Computed values

trigonal Ge3 Si2 Sn1 (P3m1, #156), (11-20) in-plane biaxial strain of -2.4%; DFT (PBE); lattice constant a: 4.030 Å; lattice constant c: 19.83 Å; density: 4.587 g/cm³; mean distance to the nearest neighbour: 2.436 Å; shortest distance from Sn to its first shell of neighbours: 2.568 Å; longest distance from Sn to its first shell of neighbours: 2.631 Å
rhombohedral As1 Ga1 In1 N1 (R3m, #160); optB88-vdW (remark: doubtful: it includes the strain energy of another functional's geometry); formation energy: 0.15 eV/atom